## NaY(PO₄)F in C2/m, #12
r²SCAN results
rms displacement at 298 K (Na, a): 0.180 Å
rms displacement at 298 K (Na, b): 0.110 Å
rms displacement at 298 K (Na, c): 0.133 Å
rms displacement at 298 K (Y, a): 0.067 Å
rms displacement at 298 K (Y, b): 0.064 Å
rms displacement at 298 K (Y, c): 0.066 Å